HSE06 + Boltzmann transport with a constant relaxation time predicts that Co2PdTa4Se12 [C2/m] (r2SCAN structure, axes b < a < c) (remark: the same calculation in r2SCAN missed its lab check on Hall coefficients for a constant mean free path; without dispersion, so weakly bound layers or chains may lie too far apart; its Fermi surface is small, so slight doping could change this greatly; this method found a gap on its coarse mesh, which may be false; may not be converged; so anisotropic that a polycrystal's value can lie far from the mean; numerically unsure, as it hardly conducts in one direction) has a 295 K ordinary Hall coeff. (low field, avg. over directions, − for electrons, + for holes) of -267 ×10⁻¹⁰ m³/C.

r2SCAN + Boltzmann transport with a constant mean free path predicts that La3Rh4Ge4 [Immm] (r2SCAN structure, axes a < b < c) (remark: this method missed its lab check; so anisotropic that a polycrystal's value can lie far from the mean) has a low-field Hall coefficient R0 for H ∥ a at T = 295 K of 9.04 ×10⁻¹⁰ m³/C, an ordinary low-field Hall coefficient RH for B ∥ b at 295 K (negative for electrons) of 0.099 ×10⁻¹⁰ m³/C, an ordinary weak-field Hall coefficient at 295 K with the field along the c axis (negative for electron-like carriers) of -3.67 ×10⁻¹⁰ m³/C and a 295 K ordinary Hall coeff. (low field, avg. over directions, − for electrons, + for holes) of 1.82 ×10⁻¹⁰ m³/C.